According to r²SCAN, ThYO2N [P3m1] has a density of 8.18 g/cm³, an energy above competing phases of 156 meV/atom and a cohesive energy of 7.25 eV/atom.

According to r²SCAN, Nb4Ca3KO12 [Im-3] has a net magnetic moment of 0.00 μB per atom.

According to r2SCAN+rVV10, the (0001) facet of skutterudite Ge3Ir2S3 has a surface energy of 1.38 J/m².

According to r²SCAN, ordered MnGe0.25Si0.75 [Pm] has a bulk modulus of 91 GPa.